Q: What does PET-MAD-S 1.6 (machine-learned potential) give for rhombohedral In3GaAl3Sb7 (R3m, No. 160)?
A: The elastic stiffness c44 is 21.15 GPa, the ν_VRH is 0.282, the Vickers hardness (empirical model) is 3.587 GPa, the speed of sound (longitudinal, polycrystalline) is 3.941 km s⁻¹, the transverse acoustic velocity v_T in polycrystalline form is 2.171 km s⁻¹ and the Debye temperature from elastic wave velocities is 227.6 K.

Task: estimate the MACE-MPA-0 (machine-learned potential) result for hexagonal PdAgN2 (P6_3/mmc, No. 194).
Answer: elastic stiffness c44 33.86 GPa, ν_VRH 0.359, speed of sound (longitudinal, polycrystalline) 4.979 km s⁻¹, transverse acoustic velocity v_T in polycrystalline form 2.336 km s⁻¹ and Debye temperature from elastic wave velocities 331.5 K

Q: What does PET-OMat-S+D3(BJ) (machine-learned potential) give for trigonal MgCdZn2S4 (P3m1, No. 156)?
A: The elastic stiffness c44 is 19.71 GPa, the ν_VRH is 0.344, the speed of sound (longitudinal, polycrystalline) is 5.027 km s⁻¹, the transverse acoustic velocity v_T in polycrystalline form is 2.452 km s⁻¹ and the Debye temperature from elastic wave velocities is 294.8 K.

Q: What does SevenNet-l3i5 (machine-learned potential) give for tetragonal TaNb2Rh3 (P4/mmm, No. 123)?
A: The elastic stiffness c44 is 63.38 GPa, the ν_VRH is 0.409, the speed of sound (longitudinal, polycrystalline) is 5.002 km s⁻¹, the transverse acoustic velocity v_T in polycrystalline form is 1.960 km s⁻¹ and the Debye temperature from elastic wave velocities is 262.1 K.